{"compound": "Nb₃GaO₉", "space_group": "Pc, monoclinic", "method": "r2SCAN meta-GGA", "enthalpy of formation [eV atom⁻¹]": -2.7}
{"compound": "IrSi₂", "space_group": "P4/mbm, tetragonal", "method": "r2SCAN meta-GGA", "enthalpy of formation [eV atom⁻¹]": -0.5}
{"compound": "SrTe₂", "space_group": "I4/mcm, tetragonal", "method": "r2SCAN+rVV10", "enthalpy of formation [eV atom⁻¹]": -1.3}
{"compound": "LiBiO₄H₂", "space_group": "P2₁/c, monoclinic", "method": "r2SCAN+D4", "enthalpy of formation [eV atom⁻¹]": -1.3}
{"compound": "AlFeO₃", "space_group": "C2/m, monoclinic", "method": "r2SCAN+U", "enthalpy of formation [eV atom⁻¹]": -2.5}
{"compound": "Ba₂TlF₇", "space_group": "R-3, rhombohedral", "method": "r2SCAN meta-GGA", "enthalpy of formation [eV atom⁻¹]": -3.3}
{"compound": "AlCu₁₇P₉", "space_group": "I-4m2, tetragonal", "method": "r2SCAN meta-GGA", "enthalpy of formation [eV atom⁻¹]": -0.1}
{"compound": "Au₄Mg₂Cs", "space_group": "P4/mmm, tetragonal", "method": "DFT (PBEsol)", "enthalpy of formation [eV atom⁻¹]": -0.3}